Simulation summary

CsAu3 (R-3m)
functional: r2SCAN, for the best-conducting or the mean polarisation
remark: above a zero of ε1 at 4.52 eV that is too damped to count
energy of the lowest plasmon for the best-conducting or the mean polarisation: 5.87 eV

NaMoO3 (Pnma)
functional: r2SCAN, for the best-conducting or the mean polarisation
energy of the lowest plasmon for the best-conducting or the mean polarisation: 2.22 eV

MgAs (F-43m)
functional: r2SCAN+rVV10, for the best-conducting or the mean polarisation
energy of the lowest plasmon for the best-conducting or the mean polarisation: 2.80 eV

Li7Lu2Ir3 (P4/mmm), wavelength: 633, thickness: 10
functional: PBEsol, for the best-conducting or the mean polarisation
remark: above a zero of ε1 at 4.28 eV that is too damped to count
energy of the lowest plasmon for the best-conducting or the mean polarisation: 11.04 eV

Ba3In9BiTe2 (I4/mmm)
functional: r2SCAN+rVV10, for the best-conducting or the mean polarisation
energy of the lowest plasmon for the best-conducting or the mean polarisation: 10.60 eV